Simulation summary

According to rev-vdW-DF2, Co(tmeda) adsorbed on Si-terminated CoSi2(111) precovered with 16.1 Si per nm² (1.12 nm² cell, tmeda: tetramethylethylenediamine) has a d_min(Co–Si), adsorbate Co to surface Si of 2.12 angstrom, a d_min(N–Si), adsorbate N to surface Si of 2.13 angstrom, an intramolecular Co–N bond length of the adsorbed species of 2.07 angstrom, a longest C–N bond in the adsorbed species of 1.51 angstrom and a length of the C–C bond in the adsorbed state of 1.53 angstrom.
According to rev-vdW-DF2, Co(NO) adsorbed on the Si-precovered (15.4 nm⁻²), Co/Si-terminated (100) surface of CoSi (surface cell area 1.17 nm²) (remark: the surface itself rearranges) has a d_min(Co–Si), adsorbate Co to surface Si of 2.07 angstrom, a d_min(N–Si), adsorbate N to surface Si of 1.79 angstrom, a d_min(O–Si), adsorbate O to surface Si of 1.70 angstrom, an intramolecular Co–N bond length of the adsorbed species of 1.85 angstrom and an intramolecular N–O bond length of the adsorbed species of 1.45 angstrom.